Simulation summary

N12-SX predicts that ordered Mg<sub>0.5</sub>Cd<sub>0.5</sub>Se<sub>0.5</sub>S<sub>0.5</sub> in #109 has a computed band-gap energy of 1.3 eV.
HSE06 gives Pb2SiO4 in I4/mmm a computed band-gap energy of 2.1 eV.
DD-r²SCANH gives K<sub>2</sub>HfI<sub>6</sub> in #148 a computed band-gap energy of 4.1 eV.
r²SCAN+D3(BJ) predicts that Ti<sub>3</sub>Si<sub>4</sub>C<sub>7</sub> in #160 (ε<sub>biax</sub> = -1% in the (10-10) plane) has a computed band-gap energy of 1.1 eV.
When ZnO (P63mc) is measured, the band gap is 3.2 eV (300 K). DD-RSH-CAM predicts that rock-salt ZnO in Fm-3m has a computed band-gap energy of 3.6 eV.
evGW@r²SCAN predicts that K<sub>2</sub>TlPO<sub>4</sub> in #44 has a computed band-gap energy of 6.5 eV.
HSE06 gives Cu<sub>2</sub>CdTiS<sub>4</sub> in #121 a computed band-gap energy of 1.8 eV.
HISS+SOC gives HfTiPd in #129 a computed band-gap energy of 0.0 eV.
PBEsol gives LiAg2SbS4 in I-4 (+0.5% uniaxial strain along [110]) a computed band-gap energy of 0.6 eV.
vdW-DF3-opt1 predicts that ScGaWO6 in P-31c has a computed band-gap energy of 2.1 eV.
HSE12s gives HfTiGe in #139 a computed band-gap energy of 0.0 eV.
PBEsol predicts that Ti<sub>2</sub>GaGe<sub>3</sub> in #38 (ε<sub>biax</sub> = +0.8% in the (001) plane) has a computed band-gap energy of 0.0 eV.